We ran r²SCAN+rVV10 on the band of the bend of OH bonded to Hf and Si (one mode per cell) at the reacting site after the step O-H* + HfI4 → O-HfI3* + HI on α-cristobalite SiO2(101) surface with 4.9 single silanol groups per nm² (cell area 1.6 nm²) (remark: such values missed their lab check in r2SCAN+rVV10; the product may have lower forms) and found that its harmonic wavenumber is 1153 cm-1 and its harmonic wavenumber with D in place of H is 873 cm-1.